Calculated properties

According to r2SCAN+rVV10, monoclinic Ba₂U₃S₉ (space group No. 15) has a maximum spin moment within an atomic sphere of 1.54 Bohr magnetons and an energy of the lowest competing magnetic order relative to the lowest altermagnetic order of -0.3 meV per magnetic atom.
In experiments on Cr2O3 (corundum, R-3c), the ordered moment is 2.76 μB (for Cr). At the r2SCAN+U level, Rh2O3(II)-type chromia shows a maximum spin moment within an atomic sphere of 2.38 Bohr magnetons and an energy of the lowest competing magnetic order relative to the lowest altermagnetic order of -14 meV per magnetic atom.
At the r2SCAN+U level, tetragonal NiPtHfO₆ (space group No. 102) shows a maximum spin moment within an atomic sphere of 1.56 Bohr magnetons and an energy of the lowest competing magnetic order relative to the lowest altermagnetic order of -84 meV per magnetic atom.
At the r2SCAN+U+rVV10 level, monoclinic CeCo₂Cl₈ (space group No. 15) shows a maximum spin moment within an atomic sphere of 2.67 Bohr magnetons, a mean spin-splitting energy over the uppermost 1 eV of the occupied bands of 0.027 eV, an average spin splitting in the lowest 1 eV of unoccupied states of 0.001 eV and an energy of the lowest competing magnetic order relative to the lowest altermagnetic order of -0.2 meV per magnetic atom.
According to r2SCAN, orthorhombic Y₅MgCo₂ (space group No. 71) has a maximum spin moment within an atomic sphere of 0.66 Bohr magnetons.
At the r2SCAN level, triclinic Sr₃OsO₆ (space group No. 2) shows a maximum spin moment within an atomic sphere of 0.86 Bohr magnetons.
At the r2SCAN level, tetragonal MgHfCoRh (space group No. 99) shows a maximum spin moment within an atomic sphere of 1.08 Bohr magnetons.
According to r2SCAN, monoclinic BaCuUS₄ (space group No. 11) has a maximum spin moment within an atomic sphere of 1.91 Bohr magnetons.
At the r2SCAN+U level, monoclinic Sr₂Cu₅F₁₄ (space group No. 15) shows a maximum spin moment within an atomic sphere of 0.80 Bohr magnetons and an energy of the lowest competing magnetic order relative to the lowest altermagnetic order of -2.0 meV per magnetic atom.
According to r2SCAN+U, tetragonal ScHfWO₆ (space group No. 102) has a maximum spin moment within an atomic sphere of 0.45 Bohr magnetons and an energy of the lowest competing magnetic order relative to the lowest altermagnetic order of -2.9 meV per magnetic atom.
According to r2SCAN+rVV10, tetragonal RaMnSbF (space group No. 129) has a maximum spin moment within an atomic sphere of 4.20 Bohr magnetons.
At the r2SCAN+U level, tetragonal Mn₃Ta₂O₈ (space group No. 88) shows a maximum spin moment within an atomic sphere of 4.30 Bohr magnetons and an energy of the lowest competing magnetic order relative to the lowest altermagnetic order of -0.9 meV per magnetic atom.